Simulation summary

Within PW91, ordered Sn<sub>0.5</sub>Ge<sub>0.5</sub>S<sub>0.5</sub>Se<sub>0.5</sub> (Pmc2<sub>1</sub>) is found to have a conduction-band effective mass of 0.31 mₑ.